Simulation summary

Within LAK on r²SCAN geometries, an O atom (bonded to 3 Ga at 1.83 to 1.95 Å) in a-InGaZnO4 obtained at a quenching rate of 270 K ps⁻¹ (quenched structure 5, no defects) (remark: such values missed their lab check; a learned potential made the glass) is found to have an oxygen-17 quadrupolar coupling C_Q of 3.42 MHz.

An O atom (of a hydroxyl; neighbours In at 2.22 Å (which has 5 O), In at 2.30 Å (6 O), In at 2.45 Å (6 O); H at 0.986 Å; 0.99 Å from the defect) at interstitial H (charge +1; as a hydroxyl; nearest metals In at 2.6 Å, Ga at 2.6 Å, In at 2.6 Å, Ga at 2.6 Å and In at 2.9 Å) in amorphous phase of In-Ga-Zn-O with 2:1:1 cation stoichiometry was studied in LAK on r²SCAN geometries (remark: such values missed their lab check; a learned potential made the glass; includes a lasting rearrangement of the glass; the sign means little, as η is near 1), where its oxygen-17 quadrupolar coupling C_Q equals -5.16 MHz and its quadrupolar asymmetry parameter ηQ equals 0.94.

Within LAK on r²SCAN geometries, an O atom (bonded to 3 In and 1 Zn; 3.74 Å from the defect) at interstitial H (charge -1; as H on metal; nearest metals Zn at 1.7 Å, In at 2.0 Å, In at 3.0 Å, Zn at 3.1 Å and In at 3.5 Å) in amorphous phase of In-Ga-Zn-O with 5:1:3 cation stoichiometry (remark: such values missed their lab check; a learned potential made the glass; usually not the lowest form at this charge) is found to have an oxygen-17 quadrupolar coupling C_Q of 0.90 MHz.

Within LAK on r²SCAN geometries, an O atom (bonded to 3 Ga; 3.12 Å from the defect) at an O vacancy holding one H (charge -1; as H on metal; the missing O was bonded to 2 Ga and 1 Zn; nearest metals Zn at 1.9 Å, Ga at 2.0 Å, Ga at 2.7 Å, Ga at 3.2 Å and In at 3.4 Å) in amorphous In-Ga-Zn oxide (In:Ga:Zn = 1:3:2) (remark: such values missed their lab check; a learned potential made the glass; metals trap two of the electrons, and in HSE06 such forms are almost never as stable as charge +1) is found to have an oxygen-17 quadrupolar coupling C_Q of 4.74 MHz.

Within HSE06 on r²SCAN geometries, an O atom (bonded to 4 In at 2.13 to 2.50 Å) (the higher in coupling of 2 such) in amorphous form of In2O3 (quenched structure 1, no defects) (remark: such values missed their lab check; a learned potential made the glass) is found to have an oxygen-17 quadrupolar coupling C_Q of 2.16 MHz.

An O atom (bonded to 4 In at 2.15 to 2.55 Å) in amorphous phase of In-Ga-Zn-O with 3:1:1 cation stoichiometry (quenched structure 1, no defects) was studied in r²SCAN with semicore states (remark: such values missed their lab check; a learned potential made the glass), where its oxygen-17 quadrupolar coupling C_Q equals 2.49 MHz.

Within HSE06 on r²SCAN geometries, an O atom (neighbours Zn at 1.98 Å (which has 4 O), Zn at 2.02 Å (4 O), In at 2.18 Å (6 O), In at 2.23 Å (6 O); 3.78 Å from the defect) at an O vacancy holding one H (charge +1; as H on metal; the missing O was bonded to 4 Zn; nearest metals Zn at 1.9 Å, Zn at 2.0 Å, Zn at 2.0 Å, Zn at 2.8 Å and Zn at 3.1 Å) in amorphous indium-zinc oxide (1:5 In:Zn) (remark: such values missed their lab check; a learned potential made the glass) is found to have an oxygen-17 quadrupolar coupling C_Q of -3.35 MHz and a quadrupolar asymmetry parameter ηQ of 0.28.

Within HSE06 on r²SCAN geometries, an O atom (bonded to 3 In; 3.92 Å from the defect) at interstitial H (charge -1; as a hydroxyl; nearest metals Zn at 2.5 Å, Zn at 2.5 Å, Zn at 2.7 Å, In at 2.9 Å and Zn at 3.1 Å) in amorphous indium-zinc oxide (1:2 In:Zn) (remark: such values missed their lab check; a learned potential made the glass; it may ionize in a larger cell; metals trap two of the electrons, and in HSE06 such forms are almost never as stable as charge +1; includes a lasting rearrangement of the glass) is found to have an oxygen-17 quadrupolar coupling C_Q of 5.60 MHz.

Within LAK on r²SCAN geometries, an O atom (bonded to 3 Ga; 2.75 Å from the defect) at an O vacancy (charge 0; the missing O was bonded to 1 In and 2 Ga; nearest metals In at 1.4 Å, Ga at 2.0 Å, Ga at 2.5 Å, Zn at 3.5 Å and Ga at 3.5 Å) in amorphous phase of In-Ga-Zn-O with 2:3:1 cation stoichiometry (remark: such values missed their lab check; a learned potential made the glass) is found to have an oxygen-17 quadrupolar coupling C_Q of 4.97 MHz.

An O atom (of a hydroxyl; neighbours Ga at 1.89 Å (which has 4 O), Ga at 1.89 Å (4 O); H at 1.048 Å; 1.05 Å from the defect) at interstitial H (charge +1; as a hydroxyl; nearest metals Ga at 2.2 Å, Ga at 2.3 Å, Ga at 2.6 Å, Ga at 2.8 Å and Ga at 3.4 Å) in amorphous gallium-zinc oxide (2:1 Ga:Zn) was studied in DFT (r2SCAN) (remark: such values missed their lab check; a learned potential made the glass), where its oxygen-17 quadrupolar coupling C_Q equals 6.38 MHz and its quadrupolar asymmetry parameter ηQ equals 0.21.

An O atom (bonded to 1 In and 3 Ga at 1.86 to 2.54 Å) in amorphous indium-gallium oxide (1:5 In:Ga) (quenched structure 2, no defects) was studied in LAK on r²SCAN geometries (remark: such values missed their lab check; a learned potential made the glass), where its oxygen-17 quadrupolar coupling C_Q equals -2.04 MHz.

An O atom (bonded to 1 Ga and 3 Zn at 1.87 to 2.11 Å) in amorphous Ga-Zn oxide (Ga:Zn = 1:1) (defect-free, quenched sample 2) was studied in LAK on r²SCAN geometries (remark: such values missed their lab check; a learned potential made the glass; the sign means little, as η is near 1), where its oxygen-17 quadrupolar coupling C_Q equals 3.60 MHz.

An O atom (bonded to 4 In at 2.09 to 2.48 Å) in amorphous indium-gallium oxide (3:1 In:Ga) (quenched structure 4, no defects) was studied in HSE06 on r²SCAN geometries (remark: such values missed their lab check; a learned potential made the glass), where its oxygen-17 quadrupolar coupling C_Q equals 3.65 MHz.

Within HSE06 on r²SCAN geometries, an O atom (bonded to 1 In, 1 Ga and 1 Zn; 2.99 Å from the defect) at an O vacancy (charge +2; the missing O was bonded to 1 In and 2 Ga; nearest metals In at 2.2 Å, Ga at 3.0 Å, Ga at 3.0 Å, Zn at 3.1 Å and Ga at 3.4 Å) in amorphous In-Ga-Zn oxide (In:Ga:Zn = 1:1:2) (remark: such values missed their lab check; a learned potential made the glass) is found to have an oxygen-17 quadrupolar coupling C_Q of 6.46 MHz.

An O atom (bonded to 2 In and 2 Zn; 3.75 Å from the defect) at interstitial H (charge -1; as a hydroxyl; nearest metals Zn at 2.4 Å, Zn at 2.5 Å, Zn at 2.5 Å, Ga at 2.7 Å and In at 2.8 Å) in amorphous phase of In-Ga-Zn-O with 5:1:6 cation stoichiometry was studied in DFT (r2SCAN) (remark: such values missed their lab check; a learned potential made the glass; it may ionize in a larger cell; metals trap two of the electrons, and in HSE06 such forms are almost never as stable as charge +1; includes a lasting rearrangement of the glass), where its oxygen-17 quadrupolar coupling C_Q equals 1.49 MHz and its quadrupolar asymmetry parameter ηQ equals 0.55.

An O atom (bonded to 1 In and 2 Ga at 1.87 to 2.18 Å) in amorphous phase of In-Ga-Zn-O with 1:4:1 cation stoichiometry (quenched structure 1, no defects) was studied in HSE06 on r²SCAN geometries (remark: such values missed their lab check; a learned potential made the glass), where its oxygen-17 quadrupolar coupling C_Q equals 6.13 MHz.